{"compound": "lanthanum aluminum silicide LaAl2Si2", "space_group": "#164", "method": "time-dependent r2SCAN", "main peak of electron energy loss by TDDFT [eV]": 15.0}
{"compound": "lead gallium telluride PbGa2Te4", "space_group": "#97", "system": "(110) slab", "method": "r2SCAN+rVV10", "surface energy [J/m2]": 0.30}
{"compound": "tin sulfide Sn3S5", "space_group": "#160", "method": "HSE06+D3", "net moment [μB/atom]": 0.00}
{"compound": "hafnium tin oxide HfSn3O8", "space_group": "#71", "method": "r2SCAN", "volume [Å³/atom]": 12.2}